Compound & Space group & Method & Formation enthalpy [eV atom⁻¹] \\
\hline
Zn5BeSe4Br4 & P222 & HSE06 hybrid DFT & -0.97 \\